Calculations on Ag at the Σ13 (431)[-111] symmetric tilt grain boundary in bcc Mo (one solute atom per 1.01 nm²) with r2SCAN meta-GGA (remark: only its sign was checked against measurements) yield a Rice-Wang change in work of separation per solute atom, solute left in its as-cleaved position (negative if embrittling) of -0.98 eV and a ΔW_sep (solute at its as-cleaved surface site) of -0.16 J/m^2.
With r2SCAN meta-GGA, we obtain for Bi at the Cu(111)/TaN(0001) coincidence interface with N-terminated WC-type TaN (one solute per 0.66 nm² of interface, lattice-matched at 4:3 surface cells with a 30° twist, mismatch strain of -0.6% and -0.6% taken up by TaN) (remark: this method missed its lab check; an idealized interface, with no sites tried inside the TaN; the fracture surfaces are metastable) a change in ideal work of separation per segregant atom, Rice-Wang thermodynamic model, segregant on the TaN fracture surface (negative if embrittling) of -2.97 eV and a change in work of separation per unit area, solute on the TaN fracture surface of -0.72 J/m^2.
With r2SCAN meta-GGA, we obtain for Ni substituting for Co at the Σ11 (113)[1-10] symmetric tilt grain boundary in fluorite CoSi2 (one solute atom per 0.94 nm²) (remark: not checked against measurements; the host has moments that may be an artifact; the fracture surfaces are metastable) a free-surface minus interface segregation energy per solute atom (Rice-Wang, negative = embrittling), with the most stable site on either fracture surface of -0.42 eV, a ΔW_sep per unit area with the solute on its preferred fracture surface, at the most stable site of -0.07 J/m^2 and a surface segregation energy from a substitutional site in bulk CoSi2, solute at its most stable site on either fracture surface (negative if bound) of -0.29 eV.
Calculations on C segregated at the Σ9 (221)[1-10] symmetric tilt grain boundary in fcc Cu (one solute per 0.77 nm² of boundary area) with RPBE (remark: only its sign in r2SCAN was checked against measurements) yield a free-surface minus interface segregation energy per solute atom (Rice-Wang, negative = embrittling), with the most stable site on either fracture surface of 0.15 eV.
With DFT (PBEsol), we obtain for S at the Σ3 (111)[1-10] symmetric tilt grain boundary in fcc Ir (one solute atom per 0.77 nm²) (remark: only its sign in r2SCAN was checked against measurements) a free-surface minus interface segregation energy per solute atom (Rice-Wang, negative = embrittling), with the most stable site on either fracture surface of -4.60 eV.
With DFT (PBEsol), we obtain for aluminum impurity at the CSL Σ5 (310)[001] symmetric tilt boundary in fcc rhodium (one solute per 0.91 nm² of boundary area) (remark: only its sign in r2SCAN was checked against measurements) a Rice-Wang change in work of separation per solute atom, solute left in its as-cleaved position (negative if embrittling) of 0.07 eV.
With r2SCAN meta-GGA, we obtain for Co at the coincidence boundary between Ru (0001) and TiN (001) (one solute per 1.01 nm² of interface, lattice-matched at 16:11 surface cells with a 4.3° twist, mismatch strain of 3.1% and -0.2% taken up by TiN) (remark: this method missed its lab check; an idealized interface, with no sites tried inside the TiN) a change in ideal work of separation per segregant atom, Rice-Wang thermodynamic model, segregant on the Ru fracture surface (negative if embrittling) of 0.50 eV and a work of separation with solute minus that without, per area (solute on the Ru side of the fracture) of 0.08 J/m^2.
Calculations on Cu at the coincidence boundary between Mo (110) and TiN (001) (one solute per 0.84 nm² of interface, lattice-matched at 12:10 surface cells with a 26.2° twist, mismatch strain of -1.9% and -4.1% taken up by TiN) with RPBE (remark: the same calculation in r2SCAN missed its lab check; an idealized interface, with no sites tried inside the TiN; the fracture surfaces are metastable) yield a change in ideal work of separation per segregant atom, Rice-Wang thermodynamic model, segregant on the Mo fracture surface (negative if embrittling) of -0.97 eV.
Calculations on interfacial Cl in the Rh(111)/N-TiN(111) coincidence interface (N-terminated TiN) (one solute per 1.00 nm² of interface, lattice-matched at 16:13 surface cells with a 13.9° twist, mismatch strain of -0.4% and -0.4% taken up by TiN) with RPBE (remark: the same calculation in r2SCAN missed its lab check; an idealized interface, with no sites tried inside the TiN) yield a change in ideal work of separation per segregant atom, Rice-Wang thermodynamic model, segregant on the TiN fracture surface (negative if embrittling) of -3.32 eV.
With r2SCAN meta-GGA, we obtain for interstitial O at the coincidence interface of NiAl(110) with Si-terminated 3C-SiC(111) (one solute atom per 1.16 nm², matched at 10:14 surface cells, rotated by 10.9°, SiC strained by 1.4% and -0.6%) (remark: this method missed its lab check; an idealized interface, with no sites tried inside the SiC; includes a transfer of charge that parted faces wouldn't have) a change in ideal work of separation per segregant atom, Rice-Wang thermodynamic model, segregant on the SiC fracture surface (negative if embrittling) of 0.03 eV and a change in work of separation per unit area, solute on the SiC fracture surface of 0.00 J/m^2.
Calculations on Cl substituting for Ni at the coincidence interface of NiAl(110) with Ta-terminated WC-type TaN(0001) (one solute atom per 1.51 nm², matched at 13:20 surface cells, rotated by 16.1°, TaN strained by 1.5% and -0.6%) with DFT (PBEsol) (remark: the same calculation in r2SCAN missed its lab check; an idealized interface, with no sites tried inside the TaN; the conductor would break within itself first) yield a change in ideal work of separation per segregant atom, Rice-Wang thermodynamic model, segregant on the TaN fracture surface (negative if embrittling) of -4.37 eV.
With r2SCAN meta-GGA, we obtain for Si-site Co at the symmetric tilt grain boundary with (112) boundary plane and [1-10] tilt axis in C11b MoSi2 (one solute per 0.82 nm² of boundary area) (remark: not checked against measurements) a free-surface minus interface segregation energy per solute atom (Rice-Wang, negative = embrittling), with the most stable site on either fracture surface of 0.37 eV, a ΔW_sep per unit area with the solute on its preferred fracture surface, at the most stable site of 0.07 J/m^2 and a surface segregation energy from a substitutional site in bulk MoSi2, solute at its most stable site on either fracture surface (negative if bound) of -0.74 eV.